At the DFT-HSE06 level, NaCuZrSe2S [C2/m, no. 12] shows a calculated least direct gap of 0.96 eV and a calculated band gap with spin-orbit coupling of 0.94 eV.
At the DFT-r2SCAN level, Sr2Pt4ZnSi3 [P-4m2, no. 115] shows an absorption of a small sphere in water (400 to 700 nm) of 26 μm²/μm³ and an absorption of a small sphere in water (700 to 1350 nm) of 6.4 μm²/μm³.
According to DFT-r2SCAN, Zr2Ti [Cmcm, no. 63] has a states at the Fermi level of 0.67 per eV per atom.
At the DFT-r2SCAN level, CoZn3 [P63/mmc, no. 194] shows a wavelength (dip in reflectance) of 450 nm and a reflectance (dip in reflectance) of 46 %.